DFT results

According to r²SCAN+rVV10, TiCl$_{4}$ on fluorinated anatase TiO$_{2}$(101) (5.2 terminal and 5.2 bridging F per nm²) (undissociated, 0.86 molecules/nm²) has a shortest nonbonded distance from adsorbate Cl to surface Ti of 4.18 Å and a largest change in Ti-Cl bond length on adsorption of 0.005 Å.
At the r²SCAN+rVV10 level, SiCl$_{4}$ on a TiN(111) slab whose next N layer is fully exchanged for F (undissociated, 1.08 molecules/nm²) (remark: an idealized termination) shows a shortest nonbonded distance from adsorbate Cl to surface Ti of 4.04 Å and a largest change in Si-Cl bond length on adsorption of 0.001 Å.